Simulation summary

Within r2SCAN on HSE06 geometries, interstitial Cu in zinc-blende SiGe in F-43m (an ordered alloy, charge 0, spin 1/2, about Td symmetry, nucleus: Si with 4 Ge at 2.40 Å, 4.61 Å from the atom with the most spin, mean of 12 alike) (remark: probably depends on the cell's size) is found to have a spin density integrated over the atom's Voronoi cell of 0.013 electrons.

the formation of CHCHCHCC* and C* from CCHCHCHCC* on the Mo/N-terminated (001) facet of β-phase Mo2N was studied in optB88-vdW//rev-vdW-DF2 (remark: the same calculation in rev-vdW-DF2 missed its lab check), where its forward barrier Ea,fwd, referenced to the adsorbed reactant equals 0.97 eV.

the isolated neutral C–Ir diatomic system (lowest electronic state found) was studied in scalar-relativistic r2SCAN, where its energy of the next electron configuration found above the lowest at 0.2 Å separation equals 0.13 eV, its energy of the next electron configuration found above the lowest at 0.25 Å separation equals 0.17 eV, its energy of the next electron configuration found above the lowest at 0.3 Å separation equals 0.56 eV, its energy of the next electron configuration found above the lowest at 0.6 Å separation equals 0.29 eV and its energy of the next electron configuration found above the lowest at 1.4 Å separation equals 0.86 eV.

Within HSE06//r2SCAN+rVV10, the removal of one surface atom as SiCl2(g) on initially unpassivated, dimerized silicon (100) in the buckled p(2×2) structure, after adsorbing 13.5 chlorine atoms per nm² (1.18 nm² cell) (remark: not checked against measurements; a rebuilt layer, which a real surface needn't reach; an upper bound) is found to have a ΔE_rem (minimum over sites found, any ligands supplied by the surface) of 1.32 eV.

N in place of one W atom in the top plane of the W(110) surface (N relaxes off the site) was studied in rev-vdW-DF2 (remark: this method missed its lab check on pure metals; metastable, as the impurity lies lower away from the site), where its reaction energy of N-for-W substitution by NH3 gas, with 3/2 H2(g) and solid W as by-products equals 0.67 eV and its energy of the impurity at this site relative to the same kind of site 4.4 Å deep (negative means more stable here) equals -2.15 eV.

Within r2SCAN+rVV10, a free-standing (110) film of 7 cation layers cut from polar orthorhombic (Pca21) ZrO2 (polar axis c, bare) (remark: not checked against measurements) is found to have an average Bader charge per cation in cation layer 7 from the higher-E_vac surface of 2.59 e.

An In atom (bonded to 5 O at 2.04 to 2.24 Å) in reduced-density amorphous InGaZnO4 (ρ = 5.53 g cm⁻³) (defect-free, quenched sample 4) was studied in LAK on r2SCAN geometries (remark: such values missed their lab check, which had only other elements; a learned potential made the glass; the sign means little, as η is near 1), where its indium-115 quadrupolar coupling C_Q equals -379 MHz.

CH3CH(CH2)CH3* → CH3C(CH2)CH3* + H* on Al/Sc-terminated Al3Sc(111) was studied in rev-vdW-DF2, where its breaking C-H bond distance at the TS equals 1.53 angstrom, its transition-state imaginary-mode wavenumber with immobile slab atoms, sign dropped equals 776 cm⁻¹, its Bader charge on the adsorbate in the transition state (net) equals -0.70 e and its zero-point energy correction to the forward activation energy equals -0.16 eV.

An In atom (bonded to 5 O; 3.96 Å from the defect) at interstitial H (charge +1; as a hydroxyl; nearest metals In at 2.5 Å, In at 2.7 Å, In at 2.7 Å, Zn at 2.8 Å and Zn at 3.0 Å) in amorphous In-Ga-Zn oxide (In:Ga:Zn = 5:1:6) was studied in r2SCAN (remark: not checked against measurements; a learned potential made the glass; without the cell's charged background, about 0.2 eV higher per unit of positive charge; with the core hole its sign may differ), where its initial-state In 1s core-level shift (CLS) from the mean In binding energy in the defect-free film equals -0.25 eV and its change in the atom's initial-state In 1s binding energy on introducing the defect equals -0.07 eV.

Within PBEsol, a single Ru adatom on one layer of pseudomorphic Ir on Rh(111) (remark: functionals disagree on its spin; the added element's arrangement is assumed) is found to have a distance to the closest Ir atom at the transition state for the easiest surface hop of 2.35 angstrom, a saddle-point height over the outermost atom of the clean surface, lowest-energy hopping path of 1.88 angstrom, a Bader charge at the transition state for the most favourable hop of 0.27 e and an abs(ms) of the adatom from Hirshfeld partitioning, saddle point of the lowest-barrier hop of 1.54 μ_B.

Within HSE06, an oxygen–hafnium divacancy (Va_O–Va_Hf) in monoclinic hafnium zirconate in No. 7 (an ordered alloy, in its lowest form at each charge) (remark: the supercell may bias an open shell's anisotropy; a doubtful electronic state; not checked against measurements) is found to have a defect level E(-2/-3) − Ev, hydrostatic strain with ΔV/V₀ = -1.5% of 5.028 eV, a defect level E(-2/-3) − Ev, hydrostatic strain with ΔV/V₀ = +1.5% of 4.986 eV, a thermodynamic transition level ε(-2/-3) relative to the valence band maximum under -2% biaxial strain in the (001) plane of 5.113 eV, a thermodynamic transition level ε(-2/-3) relative to the valence band maximum under +2% biaxial strain in the (001) plane of 4.915 eV, a (-2/-3) charge transition level above the VBM at -1% strain under uniaxial stress along [100] of 4.989 eV and a (-2/-3) charge transition level above the VBM at +1% strain under uniaxial stress along [100] of 5.026 eV.

a ferroelectric o-phase (Pca21) ZrO2 (111) layer between two grounded Ru (0001) contacts (4 cation planes thick, hcp Ru strained to fit the film, abrupt single-domain model, polarization counted from cubic fluorite, at the interface that the polarization points toward) was studied in r2SCAN+rVV10 (remark: not checked against measurements), where its density of atomic contacts across the interface between film-side O and electrode-side Ru equals 6.6 per nm², its shortest contact distance between film O and electrode Ru atoms equals 2.03 angstrom, its average O(film)–Ru(electrode) bond length equals 2.08 angstrom, its density of atomic contacts across the interface between film-side Zr and electrode-side Ru equals 30.6 per nm², its shortest contact distance between film Zr and electrode Ru atoms equals 2.95 angstrom and its average Zr(film)–Ru(electrode) bond length equals 3.35 angstrom.

Within r2SCAN on r2SCAN+rVV10 geometries, the reaction Si-N + NH3 → Si-NH2 + H-N of one molecule with one Si-N bond in Si28B24N54C8H10 model of amorphous SiBCN with 8 at.% hydrogen (at one 1.74 Å bond picked as typical, with the attacked Si bonded to 4 N, and the leaving N to 1 B and 2 Si at angles of 116° and 121° to the bond) (remark: the same calculation in r2SCAN+rVV10 missed its lab check on reaction energies; the glass is a bond-switching model; other bonds change too; this glass's gap and easiest reactions may be those of defects; the attacked bond doesn't fully break) is found to have a ΔE_rxn (vs. free molecule + empty glass, negative = favourable) of 1.94 eV.

polar orthorhombic (Pca21) ZrO2 with Fe on 12.5% of the cation sites and compensating vacancies on 3.12% of the O sites (stress-free, one quasi-random Zr28Fe4O62 cell) was studied in r2SCAN+rVV10 (remark: not checked against measurements), where its bulk modulus (Voigt–Reuss–Hill average) equals 179 GPa and its shear modulus G (VRH) equals 82 GPa.

the isolated neutral Tc–Ag diatomic system (lowest electronic state found, relative to the separate atoms) was studied in scalar-relativistic LDA (remark: not checked against measurements), where its V(r = 0.8 Å) equals 557.4 eV, its V(r = 0.9 Å) equals 330.4 eV, its V(r = 1 Å) equals 202.0 eV, its V(r = 1.1 Å) equals 126.5 eV, its V(r = 1.2 Å) equals 80.35 eV and its V(r = 1.3 Å) equals 51.28 eV.

A surface Al atom (bonded to 3 O, and to I of the adsorbate; 0.5 Å above the adsorbate-free surface's top heavy atom) beside reacted HfI4 (split into HfI3 (on Al and O) and I (on Al)) on bare alpha-Al2O3 (0001) (coverage 0.73 per nm²) was studied in r2SCAN+rVV10 (remark: other products may be lower), where its smallest bond length d(Al–O) equals 1.75 angstrom, its length of the longest aluminum–oxygen bond equals 1.76 angstrom and its Al(surface)-I(adsorbate) bond distance equals 2.55 angstrom.

Within LDA, wurtzite GaN carrying Zn on the cation sublattice at 4.17% site occupancy and O on the anion sublattice at 4.17% site occupancy (stress-free, one quasi-random Ga46Zn2N46O2 cell, single domain) (remark: not checked against measurements) is found to have a piezoelectric stress constant e33 of 0.83 C/m2, a piezoelectric stress constant e31 of -0.46 C/m2, a piezoelectric stress constant e15 of -0.32 C/m2 and an effective e31 of a clamped film of -0.67 C/m2.

Within transition-state theory on optB88-vdW//r2SCAN+rVV10, the reaction O-H* + MoO2Cl2 → O-MoO2Cl* + HCl at a full inhibitor layer of butylphosphonic acid (bound by BuPO3H2 + OH* → PC4H10O3* + H2O; 0.7 per nm²) on methylated amorphous SiO2 (a model of SiOCH), with 2.8 Si-CH3 and 1.4 OH per nm² (1.45 nm² cell, gas at 10 Pa) (remark: not checked against measurements; an unconfirmed saddle; one patch of a glass that a learned potential made; the slab may have a lower form; with estimated vibrations) is found to have a log10 of the surface reaction rate constant relative to the adsorbed state, k in s⁻¹, T = 400 °C of 2.1.

a 3-layer stack of WSi2N4 in AbBcBbA CaAbAaC AbBcBbA stacking (sites lettered from the bottom, anions in capitals) was studied in optB86b-vdW (remark: not checked against measurements), where its in-plane lattice constant held at the single-layer value equals 2.908 angstrom, its binding energy per pair of adjacent layers equals 27.48 meV/Å^2, its potential step ΔV (upper minus lower vacuum) equals 0.0 mV and its vertical 2D polarization (up is positive) equals 0.000 pC/m.

Mo(110) with adsorbed BI3 was studied in detailed balance with unit sticking on optB88-vdW//rev-vdW-DF2 (remark: the same calculation in rev-vdW-DF2 missed its lab check on binding energies; some starts fell apart, so it may be short-lived), where its desorption rate constant at 200 °C, log10(k/s⁻¹) equals 1.5, its desorption rate constant at 300 °C, log10(k/s⁻¹) equals 4.1 and its desorption rate constant at 400 °C, log10(k/s⁻¹) equals 5.8.

Within HSE06, an O atom (bonded to 2 Si at 1.65 to 1.66 Å with an angle of 139°; 2.6 Å from the defect's centre; 2.9 Å into the amorphous SiO2 from the Si0.75Ge0.25/SiO2 interface at the channel's upper face) at an O vacancy (charge 0; 2.2 Å into the amorphous SiO2 from the Si0.75Ge0.25/SiO2 interface at the channel's upper face) in a stack of HfO2/SiO2/strained-Si0.75Ge0.25(001) stack (Si in-plane lattice parameter) (remark: one small model of the interface; the alloy is an ordered stand-in) is found to have an IAO-derived net atomic charge q(O) in the ground state of -0.91 e.

CH3N adsorbed on Si-terminated ZrSi2(021) (axes c < a < b) was studied in r2SCAN+rVV10//rev-vdW-DF2 (remark: the same calculation in rev-vdW-DF2 missed its lab check), where its formation energy relative to CH4(g), NH3(g) and H2(g) equals 0.03 eV.

A surface Ti atom (bonded to 5 Si, and to O of the adsorbate; level with the adsorbate-free surface's top heavy atom) beside reacted O2 (split into 2 × O (on Si and Ti)) on clean (001) face of TiSi2 in the C54 structure (coverage 0.64 per nm²) was studied in PBEsol ΔSCF on r2SCAN+rVV10 geometries (remark: its lab check passed, but had no case like this; the thin slab distorts; the surface is metastable, as it has a lower form; its calibration, in a metal, may not carry over; other products may be lower), where its titanium 2p3/2 electron binding energy below the Fermi level after calibration against a single experimental peak equals 454.30 eV.

Cl at the asymmetric 70° grain boundary (10 -6 -4 1)/(8 -6 -2 -9) in hcp Ru (lowest arrangement found, 1.99 solute atoms per nm²) was studied in LAK + Landauer transport (remark: the same calculation in r2SCAN missed its lab check on pure metals' clean boundaries; the solute changed the boundary's structure), where its added area-specific resistance vs. the undoped boundary equals 0.154 fΩ m², its area-specific resistance equals 0.919 fΩ m², its average electron reflection coefficient, incident from the (10 -6 -4 1) grain equals 56.6 %, its average electron reflection coefficient, incident from the (8 -6 -2 -9) grain equals 61.8 % and its area-normalized Landauer conductance equals 0.6442 ×10¹⁵ S/m².

the gas-phase reaction Ta(vinyl)F4 → TaHF4 + C2H2 was studied in ωB97M(2)//PBE0-D3(BJ) (remark: not checked against measurements), where its molar enthalpy of reaction, Δ_rH_m, at 298 K equals 191.5 kJ/mol.

Within ωB97M-V/SMD//B3LYP-D4, the first transition state in the aqueous cleavage of the Si-N bond of Si(OSiH3)3-NHSiH3 (a cluster model of silicon oxynitride) by HF2⁻ (3 further explicit waters, etchant at 1 mol/L, associative path; at this point: Si-F forms) is found to have a Wiberg bond index of the Si–N bond to the leaving group of 0.76, an IAO charge on the central Si atom of 1.85 e, a charge of the departing N atom in the intrinsic atomic orbital basis of -1.16 e and a Si-F Wiberg bond order (forming bond) of 0.19.

the surface reaction cyclo[CH2CH2CH2CH2CH2](ads) → cyclo[CH2CH2CH2CH2CH](ads) + H(ads) on Cu(111) was studied in harmonic transition-state theory on RPBE//rev-vdW-DF2, where its log10(k_rev/s⁻¹) at 300 °C, per site at unit coverages equals 9.7 and its log10 of the reactive sticking coefficient at 300 °C equals -20.4.

Within B2GP-PLYP-D3(BJ)//ωB97X-D3(BJ), the gas-phase dissociative ionization e⁻ + tBuNHNH2 → NHtBu + NH2⁺ + 2 e⁻ (parent molecule: tert-butylhydrazine) (remark: this method's mean absolute error is over its lab check's limit) is found to have a 0 K thermochemical threshold energy of 13.69 eV.

An O atom (bonded to 1 In, 1 Ga and 2 Zn; 2.50 Å from the defect) at an O vacancy holding one H (charge +1; as H on metal; the missing O was bonded to 2 In, 1 Ga and 1 Zn; nearest metals In at 2.0 Å, In at 2.2 Å, Zn at 2.5 Å, Ga at 2.8 Å and Zn at 3.6 Å) in In-Ga-Zn oxide (amorphous, 5:1:3 metal atomic ratio) was studied in r2SCAN (remark: such values missed their lab check; a learned potential made the glass; the structure isn't a minimum in HSE06), where its nuclear quadrupole coupling constant C_Q of ¹⁷O equals -3.22 MHz and its ηQ equals 0.83.

Within CCSD(T)//ωB97X-D3(BJ), Ga⁻ formation from gaseous Ga(OSiH3) by electron attachment with loss of neutral SiH3O (remark: not checked against measurements; an atom's spin-orbit lowering may be too small) is found to have a 0 K thermochemical threshold energy of 4.86 eV.

Within transition-state theory on ωB97M-V//r2SCAN+rVV10, the reaction N-H* + Ta(NtBu)(NMe2)3 → N-Ta(NtBu)(NMe2)2* + HNMe2 (Ta(NtBu)(NMe2)3 = (tert-butylimido)tris(dimethylamido)tantalum) on amorphous Si3N4 with 4.3 NH2 and 4.3 NH per nm² (1.16 nm² cell, gas at 10 Pa) (remark: r2SCAN+rVV10 missed its lab check on sticking probabilities; crowded by its periodic images; its edge-sharing tetrahedra may be unusually reactive; one patch of a glass that a learned potential made; the slab has a lower form) is found to have an Arrhenius activation energy for reaction from the adsorbed state (250 °C) of 0.52 eV, a log10 of the surface reaction rate constant relative to the adsorbed state, k in s⁻¹, T = 250 °C of 6.1, a base-10 logarithm of the reverse rate coefficient in s⁻¹ at 250 °C of 5.2 and a lg of the reactive collision probability at the surface at 250 °C of -2.0.

isolated Sr atom on a suspended pristine 1H-MoSe2 monolayer was studied in HSE06+rVV10 on r2SCAN+rVV10 geometries (remark: not checked against measurements; assumes that the spin changes freely), where its energy barrier for passing through the monolayer from the landing site equals 4.81 eV.